[HSE12s] intermetallic Ta3W13 [Amm2], neutral W monovacancy (V_W) (site 1 of 7), 32-atom cell: density of states within about 0.4 eV of the Fermi level = 0.409 states/eV per atom
[vdW-DF2] anticotunnite magnesium silicide: density of states within about 0.4 eV of the Fermi level = 0.213 states/eV per atom
[PBEsol] scandium tungsten silicide Sc7WSi16 [P-1], close pair: density of states within about 0.4 eV of the Fermi level = 0.316 states/eV per atom, interaction energy of the pair (negative for attraction) = 0.005 eV
[BLYP] palladium gold oxide PdAuO2 [P6_3/mmc]: density of states within about 0.4 eV of the Fermi level = 0.575 states/eV per atom
[r2SCAN] molybdenum manganese gallium carbide Mo3MnGa2C2 [P3m1], neutral N in an interstitial position (N_i), 32-atom cell: density of states within about 0.4 eV of the Fermi level = 0.481 states/eV per atom, spin polarisation near the Fermi level = -7.09 %, net spin moment of the cell = 9.171 μB, largest spin moment on one atom = 2.941 μB
[PBEsol] strontium indium germanide Sr2In7Ge [P-4m2]: density of states within about 0.4 eV of the Fermi level = 0.340 states/eV per atom
[HSE06] C15 ZrCo2 [Fd-3m], Y substituting for Zr, 1 in 8: density of states within about 0.4 eV of the Fermi level = 0.798 states/eV per atom
[r2SCAN] intermetallic Ni5Cu6 [C2/m]: density of states within about 0.4 eV of the Fermi level = 1.117 states/eV per atom
[r2SCAN+rVV10] CoSn2 [I4/mcm], Ir substituting for Co, 1 in 8: density of states within about 0.4 eV of the Fermi level = 0.456 states/eV per atom
[r2SCAN] CoGa5 [I4/mcm]: density of states within about 0.4 eV of the Fermi level = 0.327 states/eV per atom
[LDA] intermetallic RhIn6 [P4/mmm], Zn substituting for In (Zn_In) (site 1 of 3), 8.33% Zn: density of states within about 0.4 eV of the Fermi level = 0.387 states/eV per atom
[r2SCAN] AgIn5 [I4/mcm], Sn substituting for In (9-fold site), 1 in 20: density of states within about 0.4 eV of the Fermi level = 0.409 states/eV per atom
[v2-sregTM] platinum palladium selenide PtPd3Se8 [C2/m], neutral Pd monovacancy (V_Pd) (site 1 of 2), 36-atom cell: density of states within about 0.4 eV of the Fermi level = 0.366 states/eV per atom
[PBEsol] intermetallic Y2Cu7Al [P-4m2], Ag substituting for Cu (Ag_Cu) (site 2 of 5), 1 in 28: density of states within about 0.4 eV of the Fermi level = 0.523 states/eV per atom
[PBEsol] intermetallic MgHfCu4 [F-43m], Co substituting for Cu (Co_Cu), 1 in 16: density of states within about 0.4 eV of the Fermi level = 0.492 states/eV per atom
[HISS] titanium arsenide Ti4As3 [I-43d], neutral As antisite on the Ti site (As_Ti), 28-atom cell: density of states within about 0.4 eV of the Fermi level = 0.461 states/eV per atom